DFT results

Calculations on W2CoB2 [Immm] (at p = 6 GPa) with DFT-PBEsol yield a d_max from W to its first coordination shell of 2.830 angstrom and a change in cell volume of -1.595 %.

Calculations on V2W3C2N3 [Pm] (ε_biax = +3% in the (001) plane) with DFT (LDA) yield a d_max from W to its first coordination shell of 2.202 angstrom and a strain perpendicular to the (001) plane of -1.324 %.

With DFT-PBEsol, we obtain for TaW2 [Fmmm] (uniaxially strained by -1.2% along [001]) a d_max from W to its first coordination shell of 2.784 angstrom and an average lateral strain of 0.417 %.

Calculations on HfWTi2O8 [Pmmm] (ε_biax = +1.6% in the (001) plane) with DFT-PBEsol yield a d_max from W to its first coordination shell of 2.004 angstrom and a strain perpendicular to the (001) plane of -0.741 %.